With r²SCAN, we obtain for a Zn atom (bonded to 3 O; to 4 O without the defect; 2.58 Å from the defect) at an O vacancy holding two H (charge 0; as two H on metals; the missing O was bonded to 1 In, 1 Ga and 1 Zn; nearest metals Zn at 2.6 Å, In at 2.6 Å, Ga at 2.7 Å, Zn at 2.9 Å and Zn at 3.2 Å) in amorphous InGaZnO4 of low density (5.53 g/cm³) (remark: not checked against measurements; a learned potential made the glass; with the core hole its sign may differ) an initial-state Zn 1s binding-energy shift (relative to its element's mean in the defect-free film) of 1.46 eV and an initial-state Zn 1s binding-energy shift (relative to the same atom without the defect) of 1.17 eV.